ωB97X-D3(BJ) run on gas-phase reaction Hf(CH3O)(MeCp)2(CH3) + cyclo[CH2SiH2CH2SiH2] → Hf(CH2SiH2CH2SiH2(cyclo[CHCHCHCHC(CH3)]))(CH3O)(MeCp)(CH3), second reactant: a molecular model of a carbosilane ring of two Si; surface modeled: a low-k organosilicate finished: Hirshfeld charge on the Hf in the product = 0.65 e, Hirshfeld charge on the Si at the reaction site in the product = 0.33 e